DFT results

According to r2SCAN on r2SCAN+rVV10 geometries, reacted HI (split into I (on Ru) and H (on Ru)) on Ru(0001)-p(2×2)-O (θ = 1/4, hcp sites) (adsorbed at an areal density of 0.99/nm²) (remark: other products may be lower) has a work function after adsorption of 4.88 eV.